Computed values

compound & space group & case & functional & remark & result \\
\hline
CoPt2Ni & P2/m & +2.4% biaxial strain in the (001) plane, other dimensions held & HSE & without LO-TO splitting & highest zone-center phonon 219 cm-1 \\
ZrRhSb & F-43m & +0.5% biaxial strain in the (110) plane & SCAN+rVV10 & - & energy relative to the unstrained cell 0.824 meV/atom; mean in-plane stress, positive in tension 1.410 GPa \\
C6 Ti3 V1 Zr2 & P4/mmm & - & HSE & - & formation energy -0.83 eV/atom \\
calcium fluoride & Pnma & - & r2SCAN+D4 & - & energy relative to the fluorite structure 31.61 meV/atom \\
As3 Cs1 Mg1 Zn3 & Pmm2 & - & MACE-MPA-0 (machine-learned potential) & - & lowest optical phonon at the zone centre (negative if imaginary) 40.38 cm⁻¹ \\
Al5 Ni4 Ru1 & P4/mmm & - & HSE & doubtful: it includes the strain energy of another functional's geometry & formation energy -0.76 eV/atom \\
Cs4 Ge1 S6 Si1 & Cm & - & r2SCAN+D3(BJ)-ATM & doubtful: it includes the strain energy of another functional's geometry & energy of mixing from Cs2SiS3 and Cs2GeS3 in the C2/m structure 0.793 meV/atom \\
ilmenite-type calcium metaplumbate & R$\bar{3}$ & - & PBE0 & without LO-TO splitting & highest zone-center phonon 574 cm-1 \\
Cd6SeS5 & P-62m & - & HSE & - & electron effective mass 0.12 m_e \\
hexagonal cadmium telluride & - & at 4 GPa & GGA-PBEsol & - & lowest optical phonon at the zone centre (negative if imaginary) 17.52 cm⁻¹ \\
Ba1 Cs2 Sn2 Te4 & C2/m & - & GGA-PBEsol & - & formation energy -0.91 eV/atom \\
Ga1 In1 Te3 & Cmc2$_1$ & +4.5% [100] uniaxial strain, lateral dimensions fixed & rVV10 & without LO-TO splitting & highest zone-center phonon 206 cm-1 \\
SnPb3SSe3 & Pmm2 & - & SOGGA11 & - & formation energy -0.45 eV/atom \\
Br1 Cl1 Lu1 S2 Sc1 & Pmm2 & - & r2SCAN+D3(BJ) & - & volume 25.3 Å³/atom \\
Ca3SnSe4 & P4/mmm & at 2 GPa & HSE & - & change in volume -3.554 % \\
Nb3Ru & Immm & - & MS-PBEl & - & formation energy -0.22 eV/atom \\